Within EAM (force field), the (0001) surface of Mg3Au (P63/mmc) (12.7 Å film) is found to have a surface energy σ of 0.4 J m⁻².
The (100) surface of marcasite-type RuAs2 (Pnnm) (8.1 Å film) was studied in PET-MAD-S 1.6 (machine-learned potential), where its surface energy σ equals 2.1 J m⁻².
Within LDA, the (001) surface of simple cubic Ge (Pm-3m) (13.5 Å film) is found to have a surface energy σ of 0.6 J m⁻². Experiment gives Ge (Fd-3m) a surface energy of 1.06 J/m² ({111} implied).
a (10-10)-oriented C3NbTa2 surface (P-3m1) (10.9 Å thick layer) was studied in SevenNet-0 (machine-learned potential), where its surface energy σ equals 3.1 J m⁻².
The (110) surface of LiAsSe2 (C2/m) (16.2 Å film) was studied in GGA-PBEsol, where its surface energy σ equals 0.2 J m⁻².
Within GGA-PBEsol, the (001) surface of LiAlO2 (P41212) (11.0 Å film) is found to have a surface energy σ of 1.7 J m⁻².
a (1 0 1)-oriented As2CaCo2 surface (I4/mmm) (7.5 Å thick layer) was studied in SevenNet-l3i5 (machine-learned potential), where its surface energy σ equals 0.7 J m⁻².
Within SevenNet-l3i5 (machine-learned potential), the (001) surface of ZrGeO4 (I41/a) (5.3 Å film) is found to have a surface energy σ of 0.9 J m⁻².
Within vdW-DF-cx, a (0 0 1)-oriented Co2Fe surface (Cmcm) (4.1 Å thick layer) (remark: doubtful: it includes the strain energy of another functional's geometry) is found to have a surface energy σ of 2.9 J m⁻².
a (0 1 0)-oriented ordered Sn0.5Si0.5O2 surface (Cmmm) (9.7 Å thick layer) was studied in MACE-MPA-0+D3(BJ) (machine-learned potential), where its surface energy σ equals 1.6 J m⁻².
Within revPBE+D3(BJ), a (1 1 0)-oriented chalcopyrite As2MgSn surface (6.5 Å thick layer) (remark: doubtful: it includes the strain energy of another functional's geometry) is found to have a surface energy σ of 0.8 J m⁻².
Within GGA-PBEsol, a (0 1 0)-oriented ordered W0.5Mo0.5Si2 surface (Cmmm) (7.8 Å thick layer) is found to have a surface energy σ of 2.7 J m⁻².
The (11-20) surface of Sn2SeTe (R-3m) (4.3 Å film) was studied in GGA-PBEsol, where its surface energy σ equals 0.3 J m⁻².
a (1 1 0)-oriented Co2Pd surface (I4/mmm) (5.6 Å thick layer) was studied in MACE-MPA-0 (machine-learned potential), where its surface energy σ equals 1.9 J m⁻².
a (0001)-oriented ilmenite-type MgO3Ti surface (13.9 Å thick layer) was studied in r²SCAN, where its surface energy σ equals 1.2 J m⁻².
a (1 0 0)-oriented ordered Hf0.5Zr0.5O2 surface (P21) (10.1 Å thick layer) was studied in PET-OMat-S (machine-learned potential), where its surface energy σ equals 1.7 J m⁻².
a (1 0 0)-oriented GeN4Si2 surface (P21/m) (13.5 Å thick layer) was studied in PBEsol+D3 (remark: doubtful: it includes the strain energy of another functional's geometry), where its surface energy σ equals 2.4 J m⁻².
a (0 0 1)-oriented Mo2W surface (Fmmm) (6.7 Å thick layer) was studied in GGA-PBEsol, where its surface energy σ equals 3.2 J m⁻².
Within PW91, a (11-20)-oriented AlGaO3 surface (R-3) (9.8 Å thick layer) (remark: doubtful: it includes the strain energy of another functional's geometry) is found to have a surface energy σ of 1.8 J m⁻².
a (1 0 0)-oriented Ag2NiSn surface (P4/nmm) (8.3 Å thick layer) was studied in GGA-PBEsol, where its surface energy σ equals 1.1 J m⁻².
Within PBE+D3, the (010) surface of CdHgZn2S4 (Cm) (7.9 Å film) (remark: doubtful: it includes the strain energy of another functional's geometry) is found to have a surface energy σ of 0.5 J m⁻².
Within GGA-PBE, the (010) surface of Al6P2As3Sb (Cm) (12.1 Å film) is found to have a surface energy σ of 0.6 J m⁻².
a (11-20)-oriented CsFLaN surface (R3m) (5.8 Å thick layer) was studied in RPBE, where its surface energy σ equals 0.4 J m⁻².
The (100) surface of CoCuGe2 (Pmn21) (8.7 Å film) was studied in r²SCAN, where its surface energy σ equals 1.5 J m⁻².